Fe₃GaGe₂ (P6/mmm) by DFT-r2SCAN -> net magnetic moment μ 0.00 Bohr magnetons per atom
Co₄GaGeMn₂ (R3̄m) by DFT-r2SCAN -> E_f -0.26 eV/atom
Ca2PbO4 (Pbam) by DFT-r2SCAN -> E_f -2.36 eV/atom
Pt₂S₃ (platinum sesquisulfide) (Pmmn), (001) face by r2SCAN+rVV10 -> γ_surf 0.16 J m-2
Co₆Dy₃Ge₅ (Immm) by DFT-r2SCAN -> E_f -0.49 eV/atom
O₆PdTeZn (P4₂nm) by r2SCAN+rVV10 -> V/N 10.8 A^3/atom
O₁₇Ra₈Sb₄ (Cm) by derived from DFT (r2SCAN) -> band gap of the r2SCAN starting point for G0W0 2.44 eV
Mg2O(OH)2 (P-3m1) by DFT-HSE06 -> theoretical Eg^dir 5.82 eV
Fe₃Si₂Sn (P6/mmm) by DFT-r2SCAN -> V/N 14.5 A^3/atom
AlGaO₄Zn (Imma) by DFT-r2SCAN -> mass density 5.44 g cm⁻³, energy relative to competing phases 8 meV/atom, atomisation energy per atom 5.20 eV/atom
β-NaFeO2-type magnesium tin nitride by DFT-r2SCAN -> shear modulus G 66.6 GPa, tensile modulus 171 GPa
MgZr(PO₄)₂·4H₂O (P1̄) by DFT-HSE06 -> theoretical band gap 6.47 eV
MgB2C2 (Cmce) by DFT-HSE06 -> theoretical band gap 1.89 eV
Dy6Mn23 (Fm-3m) by PBEsol+DMFT at 600 K with a fixed double counting, paramagnetic (remark: 4f levels left out; 4f moments left out) -> DMFT gap in the paramagnetic phase 0.0 eV, max. local √⟨m_z²⟩ (DMFT) 3.65 μB, maximum single-axis long-lived local moment of the paramagnetic phase from DMFT 3.47 μB
AlCuGeTe₄ (I4̄) by DFT-HSE06 -> theoretical Eg^dir 1.33 eV
IrLiNi₂ (Cmmm) by DFT-r2SCAN -> net magnetic moment μ 0.27 Bohr magnetons per atom